Simulation summary

Compound	Symmetry	Case	Theory	Remark	ΔEf [eV]
Sr4SbP2	I-42d	neutral P vacancy, 28-atom cell, from the pure elements	r2SCAN+D3(BJ)-ATM	-	0.35
HfI4	P-1	neutral H interstitial, 30-atom cell, Hf-rich	r2SCAN+D3(BJ)	-	1.85
Zr2RhNiCu2In2	P-4m2	neutral Ni vacancy, 32-atom cell, from the pure elements	SevenNet-0 (machine-learned potential)	doubtful: it relaxed to a cell whose proportions differ from the given one's by over 8%	0.94
CsK2InCl6	R3	point defect K_Cs^0, 40-atom supercell, referenced to the pure elements	LDA	doubtful: it includes the strain energy of another functional's geometry	0.37
InGa3Al2N6	P3m1	point defect V_N^0 (site 4 of 6), 36-atom supercell, referenced to the pure elements	revTPSS	doubtful: it includes the strain energy of another functional's geometry	3.69
Ag4Cu3	R-3m	point defect Ag_Cu^0 (next to 12 Cu), 28-atom supercell, Ag-rich conditions	r2SCAN+SOC	doubtful: it includes the strain energy of another functional's geometry	0.22
Ag5BiTe6	C2/m	point defect Te_i^0, 36-atom supercell, referenced to the pure elements	r2SCAN	doubtful	0.84
Cd5ZnS5Te	Cm	neutral S vacancy (site 3 of 5), 36-atom cell, from the pure elements	r2SCAN+D3(BJ)+SOC	doubtful: it includes the strain energy of another functional's geometry	3.50